(11$\bar{2}$0) trigonal HfWSi$_{2}$C$_{4}$ surface (P3m1), 4.8 Å slab
functional: r²SCAN
specific surface energy: 1.83 J m-2

(11$\bar{2}$0) hexagonal intermetallic LaInAl surface (P$\bar{6}$m2), 7.1 Å slab
functional: GGA-PBEsol
specific surface energy: 1.13 J m-2

(100) tetragonal intermetallic Ir$_{2}$CoNi surface (I$\bar{4}$m2), 3.6 Å slab
functional: GGA-PBEsol
specific surface energy: 2.95 J m-2

hexagonal Os$_{2}$B$_{3}$ (osmium boride) (P6$_{3}$/mmc), (10$\bar{1}$0) face, 7.6 Å slab
functional: r2SCAN+SOC
remark: doubtful: it includes the strain energy of another functional's geometry
specific surface energy: 2.69 J m-2

(001) cubic RhAsTe surface (P2$_{1}$3), 12.3 Å slab
functional: GGA-PBEsol
specific surface energy: 1.05 J m-2

orthorhombic Zn$_{2}$SnO$_{4}$ (zinc tin oxide) (Cmmm), (110) face, 4.8 Å slab
functional: SevenNet-0 (machine-learned potential)
specific surface energy: 0.35 J m-2

monoclinic InAl$_{2}$P$_{3}$ (indium aluminum phosphide) (Cc), (010) face, 11.9 Å slab
functional: r2SCAN+D4
specific surface energy: 0.99 J m-2

(0001) rhombohedral intermetallic BaPb$_{3}$ surface (R$\bar{3}$m), 14.3 Å slab
functional: rev-vdW-DF2
remark: doubtful: it includes the strain energy of another functional's geometry
specific surface energy: 0.49 J m-2

Mg2La3Pt2AuIn (Amm2), (010) surface, 19.7 Å film
functional: r2SCAN+SOC
remark: doubtful: it includes the strain energy of another functional's geometry
specific surface energy: 1.16 J m-2

(110) cubic intermetallic ZrPtPdIn surface (F$\bar{4}$3m), 4.6 Å slab
functional: HSE12+SOC
remark: doubtful: it includes the strain energy of another functional's geometry
specific surface energy: 1.42 J m-2

IrRh (Pmmn), (010) surface, 11.4 Å film
functional: SevenNet-l3i5 (machine-learned potential)
specific surface energy: 2.09 J m-2

(001) orthorhombic intermetallic Nb$_{8}$Pd surface (Fmmm), 6.9 Å slab
functional: r2SCAN+SOC
remark: doubtful: it includes the strain energy of another functional's geometry
specific surface energy: 2.60 J m-2

VOF (Pnma), (100) surface, 10.5 Å film
functional: HISS
remark: doubtful: it includes the strain energy of another functional's geometry
specific surface energy: 0.86 J m-2

tetragonal HfNiSi$_{2}$ (hafnium nickel silicide) (P4/nmm), (100) face, 3.7 Å slab
functional: GGA-PBEsol
specific surface energy: 2.07 J m-2

(110) ThSi2-type YSi$_{2}$ surface (I4$_{1}$/amd), 11.1 Å slab
functional: GGA-PBEsol
specific surface energy: 0.90 J m-2

(001) cubic Sb$_{5}$Se$_{8}$ surface (F$\bar{4}$3m), 17.5 Å slab
functional: HSEsol
remark: doubtful: it includes the strain energy of another functional's geometry
specific surface energy: 0.11 J m-2

TiSiSb (P4/nmm), (100) surface, 7.2 Å film
functional: HSE
remark: doubtful: it includes the strain energy of another functional's geometry
specific surface energy: 1.49 J m-2

(11$\bar{2}$0) rhombohedral InAl$_{3}$BAs$_{5}$ surface (R3m), 5.9 Å slab
functional: r2SCAN+D3(BJ)-ATM
specific surface energy: 0.71 J m-2

(100) orthorhombic Cs$_{2}$PbBrI$_{3}$ surface (Immm), 8.8 Å slab
functional: MACE-MPA-0 (machine-learned potential)
specific surface energy: 0.14 J m-2

(110) tetragonal intermetallic NiAu$_{2}$ surface (I4/mmm), 4.0 Å slab
functional: MACE-MPA-0 (machine-learned potential)
specific surface energy: 1.12 J m-2

(100) tetragonal intermetallic CaMgCu surface (P4/nmm), 8.5 Å slab
functional: GGA-PBEsol
specific surface energy: 0.79 J m-2

monoclinic MgIrP (magnesium iridium phosphide) (P2$_{1}$/c), (010) face, 5.2 Å slab
functional: GGA-PBEsol
specific surface energy: 1.50 J m-2

(11$\bar{2}$0) hexagonal intermetallic IrPd$_{5}$ surface (P$\bar{6}$m2), 6.8 Å slab
functional: DFT-LDA
remark: doubtful: it includes the strain energy of another functional's geometry
specific surface energy: 2.43 J m-2

Nb4CrN5 (I4/m), (001) surface, 4.3 Å film
functional: MACE-MPA-0 (machine-learned potential)
specific surface energy: 1.29 J m-2